crystal; symmetry; theory; result
ordered Cs₀.₅K₀.₅H; R3m; MACE-MPA-0 (machine-learned potential); cell volume per atom 27 A^3/atom
Ga₂S₂Te; Cc; DFT-HSE06; E_f -0.6 eV atom⁻¹
calcium zinc germanide CaZnGe; F4̄3m; DFT-HSE06; compression modulus 52 GPa
Ta-Nb-W-Ru compound Ta₂NbWRu₂; Cmmm; DFT-r2SCAN; "DOS within ~0.2 eV of EF 0.649 states/eV per atom; direction-averaged Drude plasma frequency 4.244 eV; direction-averaged ρλ 13.58 10⁻¹⁶ Ω m²"